DFT results

When tungsten substituting for hafnium in ordered Hf0.5Zr0.5O2 (Pc) (polar orthorhombic phase, Hf and Zr in alternate (001) planes, charge -2, spin 1, about C1 symmetry, nucleus: Zr with 7 O at 2.06 to 2.33 Å and 1 W at 2.87 Å, 2.87 Å from the atom with the most spin) is calculated with PBEsol on HSE06 geometries (remark: hardly checked against measurements for such a metal; this charge is never the stable one; the isotropic part lacks core polarization), the b(⁹¹Zr) (axial hf coupling, A∥ = a + 2b) is 0.96 MHz.